Computed values

Ga2AlB2N5 (R3m, no. 160), under 9 GPa pressure
functional: DFT-r2SCAN
cell volume per atom: 8.7 A^3/atom

Sc2C (P-3m1), -1.5% biaxial strain in the (0001) plane
functional: rVV10
cell volume per atom: 17.5 A^3/atom